Computed values

[HSE06 hybrid DFT] MoSe2, atomically thin sheet, on the lattice of MoS2: calculated band gap = 1.9 eV
[DFT-LDA] MgCuO2 (space group #156): net magnetic moment = 0.0 μB per atom
[SevenNet-0 (machine-learned potential)] half-Heusler MgPtSb (space group #216): formation energy = -0.7 eV per atom
[SCAN] Ga4As3Bi (space group #25): calculated band gap = 0.0 eV
[r2SCAN+D4] Cs4Br3Cl (space group Im-3m): calculated smallest direct gap = 5.369 eV
[SCAN] Sc (space group #166) (remark: doubtful: it includes the strain energy of another functional's geometry): energy relative to the hcp structure = 18.84 meV/atom
[EAM (force field)] cubic Laves phase MgCu2 (remark: without LO-TO splitting): highest zone-center phonon frequency = 286 cm⁻¹
[DFT (PBEsol)] Ba2LuSbO6 (space group #225): volume = 14 Å³ per atom
[MACE-MPA-0 (machine-learned potential)] Na4PtO4 (space group #87) (remark: without LO-TO splitting): highest zone-center phonon frequency = 589 cm⁻¹
[r2SCAN meta-GGA] Hf3S5Te, atomically thin sheet, +1.5% biaxial strain in its plane: ionization potential = 6.3 eV
[vdW-DF] K (space group Im-3m): bulk modulus = 7 GPa [experiment: bulk modulus = 3.2 GPa (bcc, 298 K)]
[SevenNet-l3i5 (machine-learned potential)] PbMgSSe (space group #160): lowest optical phonon at the zone centre (negative if imaginary) = 55.83 cm⁻¹
[rev-vdW-DF2] Ge4SSe3 (space group Pm), -0.5% uniaxial strain along [001]: volume = 23 Å³ per atom
[DFT (PBE)] WP (space group #187): density of states within about 0.2 eV of the Fermi level = 0.399 states/eV per atom, mean Fermi velocity = 6.587 10⁵ m/s
[PET-MAD-S 1.6 (machine-learned potential)] Zr2Ir (space group #140): volume = 20 Å³ per atom
[GW (G0W0 from PBE)] ZrTiPd2Sn2 (space group #115): calculated band gap = 0.6 eV
[r2SCAN meta-GGA] ordered Cd0.5Zn0.5O (space group #8), -3% biaxial strain in the (001) plane: volume = 14 Å³ per atom
[DFT (PBEsol)] TaSe2, atomically thin sheet: work function = 4.7 eV
[rigid-ion Morse (force field)] Ba2CaTi3O9 (space group #164): bulk modulus = 166 GPa
[r2SCAN+rVV10] TaSnTe4 (space group #10): mean distance from the Sn site to its 6 nearest neighbours = 2.992 Å
[DFT (PBE)] Hf2ZrS4Se2, atomically thin sheet, +1.6% uniaxial strain along a shortest lattice vector: ionization potential = 6.1 eV
[DFT (PBE)] Li3As (space group #194), on the lattice of Li3Sb: bulk modulus = 15 GPa
[DFT (PBEsol)] RbSn2AsBr2 (space group #187), +1.5% shear strain between [1-100] and [11-20]: energy relative to the unstrained cell = 0.168 meV/atom, shear stress = 0.119 GPa
[DFT (PBE)] MoCr2Si6 (space group #21): lattice constant a = 4.505 Å, lattice constant b = 7.755 Å, lattice constant c = 6.442 Å, density = 5.437 g/cm³, mean distance to the nearest neighbour = 2.482 Å